Calculated properties

ordered Ge0.875Si0.125 (R3) was studied in PET-MAD-S 1.6 (machine-learned potential), where its atomic volume equals 20.8 Å³ per atom.